{"compound": "IrSi2", "space_group": "Fm-3m, no. 225", "method": "G₀W₀@r2SCAN", "inelastic lifetime τ of 2 eV electrons in the G0W0 approximation [fs]": 12.0, "mean free path for inelastic scattering of 2 eV electrons at the G0W0 level [nm]": 9.1, "mean free path for inelastic scattering of 5 eV electrons at the G0W0 level [nm]": 2.1, "hot-hole lifetime at 2 eV (G0W0) [fs]": 6.9, "hole λ_inel (2 eV, G₀W₀) [nm]": 4.7}